[DFT-HSE06] Br₃Hf₂I in No. 8: calculated bandgap = 1.20 eV
[DFT-HSE06] (C₃H₃N₃)₂(I₂) in No. 2: calculated bandgap = 2.53 eV
[DFT-HSE06] AcSbTe in Pnma: calculated bandgap = 0.00 eV
[r2SCAN+U+rVV10] Br₅ClCr₂Cs₂ in No. 65: calculated bandgap = 0.13 eV
[DFT-r2SCAN] B32 InNa: calculated bandgap = 0.00 eV
[DFT-HSE06] In3SbSeS2 in P3m1: calculated bandgap = 0.20 eV
[DFT-PBE] CaN₆Sr₂ in No. 12: calculated bandgap = 0.00 eV
[DFT-r2SCAN] Ca₁₂Cd₃Pt₂ in No. 139: calculated bandgap = 0.00 eV
[DFT-r2SCAN] Co₂Ge₃S₃ in No. 148: calculated bandgap = 0.00 eV
[DFT-HSE06] GeHf₂O₂ in No. 164: calculated bandgap = 0.00 eV
[r2SCAN+U] H₂MoO₄Sc in No. 43: calculated bandgap = 3.34 eV
[DFT-HSE06] B-O₅Ta₂ in No. 15: calculated bandgap = 4.73 eV [expt.: O5Ta2 (phase not stated): band gap 4.0 eV (n-type)]